Computed values

At the GGA-PBEsol level, the Ru vacancy at the basal ⟨a⟩ edge dislocation in Ru (space group P63/mmc) (Burgers vector 1/3⟨11-20⟩, line along ⟨1-100⟩, glide plane (0001), one defect per 9.3 Å of line) shows a distance of the lowest-energy site from the dislocation core centre of 0.5 angstrom and an excess Voronoi volume of the lowest-energy site, evaluated in the undecorated dislocation core of -2.8 %.

According to ωB97M-V//ωB97X-D3(BJ), gaseous AlH3(thf) (name: trihydrido(tetrahydrofuran)aluminium) (remark: not checked against measurements; the ion is at best metastable) has a vertical photodetachment energy of the anion (loosely associated fragments) of 1.16 eV.